Simulation summary

Compound; Symmetry; Theory; Remark; max. atomic spin moment m_s [μ_B]; Maximum absolute m_orb over all atomic sites [μ_B]
BeHgMnTe₃; Imm2; PBEsol+SOC; not the ground state; 4.241; 0.025